Computed values

Crystal & System & Theory & Remark & Quadrupole coupling C_Q of ¹⁷O [MHz] \\
\hline
InGaZnO4 quenched into the amorphous state at 3 K ps⁻¹ & O atom (bonded to 2 In and 1 Ga at 1.80 to 2.31 Å), quenched, defect-free, sample ID 1 & LAK on r2SCAN geometries & such values missed their lab check; a learned potential made the glass & 3.39 \\